formula  case  method  mean separation of the defect's carbon atom from 3 neighbouring carbon atoms [Å]  silicon–carbon bond distance in the defect center [Å]
4H-SiC  antisite carbon on the silicon sublattice complexed with antisite silicon on the carbon sublattice, polytype 4H, total charge Q = 0, local symmetry Cs  HSE06 at r2SCAN's lattice  1.648  1.846